crystal & symmetry & system & experiment & theory & remark & top optical phonon [cm-1] \\
\hline
monoclinic In4N3As & Pm & - & - & PBEsol & without LO-TO splitting & 528 \\
Nb2O5 & Pmmn & - & Nb2O5 (H, P2/m): highest zone-centre phonon = 995 cm⁻¹ (298 K) & rVV10 & without LO-TO splitting & 940 \\
PtRh2Zn & Cmmm & - & - & PBEsol & without LO-TO splitting & 247 \\
trigonal K2GeH6 & P-3m1 & same cell size and shape as K2SiH6 & - & r2SCAN & without LO-TO splitting & 1731 \\
HfNb & Fd-3m & - & - & HSE06 & without LO-TO splitting & 151 \\
In4AlSb5 & I-4m2 & - & - & PET-OMat-S (machine-learned potential) & without LO-TO splitting & 291 \\
Ti2Co & I4/mmm & at 8 GPa & - & HISS & without LO-TO splitting & 372 \\
tetragonal TiPd2 & I4/mmm & +1% strain applied along the [100] axis & - & HSE06 & without LO-TO splitting & 216 \\
cubic ZnIr2Ga & Fm-3m & same cell size and shape as ZnCo2Ga & - & N12 & without LO-TO splitting & 301 \\
orthorhombic CdHgSe2 & Pmn21 & - & - & r2SCAN & without LO-TO splitting & 184 \\
cubic MgScPtCu & F-43m & - & - & PET-MAD-S 1.6 (machine-learned potential) & without LO-TO splitting & 281 \\
rhombohedral HfSeH2 & R3m & - & - & r2SCAN & without LO-TO splitting & 1396 \\
rhombohedral HfTi2C2 & R-3m & - & - & PBEsol & without LO-TO splitting & 613 \\
Sr2Y2AgAuSe2Te4 & Amm2 & - & - & PBEsol & without LO-TO splitting & 172 \\
tetragonal SrAlPt2Sn & I-4m2 & - & - & PBEsol & without LO-TO splitting & 249 \\
rhombohedral SnB2TiSe6 & R-3 & - & - & HSE06 & without LO-TO splitting & 724 \\
Ga5AlN6 & Cmmm & -2% biaxial strain in the (001) plane & - & r2SCAN & without LO-TO splitting & 696 \\
Sr2Au & I4/mcm & - & - & PET-MAD-S 1.6 (machine-learned potential) & without LO-TO splitting & 125 \\
SrCaCd2 & Fm-3m & - & - & PBEsol & without LO-TO splitting & 152 \\
PbCdSn2Se4 & Pmmm & +2.25% shear strain between [100] and [010] & - & r2SCAN & without LO-TO splitting & 149 \\
orthorhombic VNb & Cmmm & - & - & PBEsol & without LO-TO splitting & 228 \\
monoclinic Zn5Se3STe & Cm & +2% (001) biaxial strain & - & r2SCAN & without LO-TO splitting & 298 \\
tetragonal Ti2WIn & P4/mmm & - & - & HSE06 & without LO-TO splitting & 302 \\
orthorhombic Ga3AlAsSb3 & Pmm2 & +2.4% (100) biaxial strain & - & SevenNet-0 (machine-learned potential) & without LO-TO splitting & 289 \\
cubic MgHfAuZn & F-43m & - & - & PBEsol & without LO-TO splitting & 253 \\
rhombohedral WV2C2 & R-3m & - & - & SevenNet-l3i5 (machine-learned potential) & without LO-TO splitting & 492 \\
trigonal Ta3Ge2Sn & P3m1 & - & - & r2SCAN & without LO-TO splitting & 234 \\
L10 CoPt & P4/mmm & +1.2% strain applied along the [110] axis & - & MEAM (force field) & without LO-TO splitting & 222 \\
monoclinic magnesium germanium nitride (MgGeN2) & Cm & - & - & vdW-DF2 & without LO-TO splitting & 712 \\
tetragonal ZnCdO2 & P4/mmm & +3.6% strain applied along the [001] axis & - & MACE-MPA-0 (machine-learned potential) & without LO-TO splitting & 403 \\
trigonal NaSrLaBr6 & P3 & - & - & PBEsol & without LO-TO splitting & 145 \\
rhombohedral potassium hexafluoroaurate (KAuF6) & R-3m & - & - & HSE06 & without LO-TO splitting & 640 \\